Computed values

crystal & case & theory & remark & E(most strongly bound state found) − E(separated reactants) [eV] \\
\hline
amorphous AlOF & ligand transfer F* + Ga(CH3)3 → CH3* + GaF(CH3)2, which hands CH3 to a top Al atom (originally bonded to 4 F and 2 O), 1.39 nm² cell & HSE06-D3(BJ)//r2SCAN+rVV10 & not checked against measurements; one site of one small amorphous model; the starting site has a lower form & -1.50 \\